Computed values

[r²SCAN+rVV10] CsCl-type YbIn(110)/tetragonal zinc gallium selenide (100) junction: shortest distance across = 2.78 Å, interface dipole = -1.47 eV
[r²SCAN with HSE06 band edges] LaZn on 6H-SiC(0001) (remark: this method failed its lab check): electron barrier = 0.94 eV, hole barrier = 1.97 eV